## IrMoNb$_{2}$ [Fm-3m]
r2SCAN results
electron-phonon resistivity at 300 K: 56.4 uOhm cm

## PtTa$_{2}$Zr$_{2}$ [I4/mmm]
TM results
remark: doubtful: it includes the strain energy of another functional's geometry
formation enthalpy: -0.39 eV atom⁻¹

## SnAl$_{2}$MgO$_{6}$ [R3], +1% biaxial strain in the (0001) plane
PBEsol results
remark: without LO-TO splitting
highest phonon wavenumber at q = 0 (without LO–TO splitting): 674 cm-1

## GeS$_{2}$ [I-42d], +2.4% biaxial strain in the (110) plane
MACE-MPA-0 (machine-learned potential) results
softest optical mode frequency at q = 0 (negative if unstable): 80.93 cm-1

## BClBrI [P2$_{1}$/m]
rVV10 results
softest optical mode frequency at q = 0 (negative if unstable): 24.11 cm-1

## AuNa$_{4}$HCl$_{2}$ [P2/m]
LDA (VWN) results
CBM effective mass: 0.29 mₑ

## Sn$_{3}$CoMn$_{2}$ [Cmmm]
r2SCAN results
volume: 19.3 Å³/atom

## VHfSe$_{3}$Te [P3m1]
rVV10 results
magnetization M: 0.19 Bohr magnetons per atom

## hexagonal Sc3In [P63/mmc]
PBEsol results
remark: without LO-TO splitting
highest phonon wavenumber at q = 0 (without LO–TO splitting): 248 cm-1

## Sn3Ge3Si2 [P3m1]
MACE-MPA-0 (machine-learned potential) results
formation enthalpy: 0.08 eV atom⁻¹

## RhBaSiO$_{6}$ [P312]
HSE06 results
remark: doubtful
calculated band gap: 0.71 eV

## LiK2Rb2F5 [C2/m]
PET-MAD-S 1.6+D3(BJ) (machine-learned potential) results
softest optical mode frequency at q = 0 (negative if unstable): -208.2 cm-1

## SnAl$_{2}$Si$_{3}$O$_{11}$ [P1]
rVV10 results
formation enthalpy: -2.67 eV atom⁻¹

## ordered BaSe$_{0.25}$S$_{0.5}$Te$_{0.25}$ [Pmmm]
r2SCAN results
softest optical mode frequency at q = 0 (negative if unstable): 41.78 cm-1

## ordered CdS$_{0.375}$Se$_{0.125}$Te$_{0.5}$ [P3m1]
PET-OMat-S (machine-learned potential) results
formation enthalpy: -0.51 eV atom⁻¹

## ZnPd$_{4}$La [Cmmm], -1.5% biaxial strain in the (100) plane
HSE06 results
volume: 18.0 Å³/atom